DFT results

Formula; Space group; Method; Absorption of a small sphere in water (400 to 700 nm) [μm²/μm³]; Absorption of a small sphere in water (700 to 1350 nm) [μm²/μm³]
scandium hafnium copper germanide ScHf2Cu4Ge4; Immm; r2SCAN meta-GGA; 11; 5.4
scandium platinum silicide ScPt2Si2; P4/nmm; r2SCAN meta-GGA; 14; 6.6
Ba2Zn15Ga2 intermetallic; R-3m; r2SCAN meta-GGA; 8.1; 2.6
Y8GeAs3Te4; R-3m; r2SCAN+rVV10; 11; 12